crystal; space group; theory; result
Gd3Ni5Al19 intermetallic; Cmcm; r²SCAN; "nearest neighbours (Ni–Al) 2.35 Å; nearest neighbours (Al–Al) 2.59 Å; nearest neighbours (Gd–Al) 3.05 Å"
lithium cobalt scandium fluoride LiCoScF6; P-31c; r2SCAN+U; "nearest neighbours (Sc–F) 2.02 Å; nearest neighbours (Co–F) 2.05 Å; nearest neighbours (Li–F) 2.12 Å"
BaTiF6; Fm-3m; r²SCAN; "nearest neighbours (Ti–F) 1.87 Å; nearest neighbours (Ba–F) 2.60 Å"
SrLaPdAg intermetallic; Amm2; r²SCAN; "nearest neighbours (Pd–Ag) 2.94 Å; nearest neighbours (La–Pd) 3.12 Å; nearest neighbours (Sr–Ag) 3.19 Å"